First-principles data

We ran r2SCAN meta-GGA on the V_C–F complex in titanium carbide (Fm-3m, #225) (F adjacent to 6 Ti) (remark: not checked against measurements) and found that its Eb of interstitial F to the vacancy (no ZPE, Eb > 0 for attraction) is 3.74 eV and its binding energy Eb between the vacancy and the F interstitial (zero-point vibrations included, positive if binding is favourable) is 3.74 eV.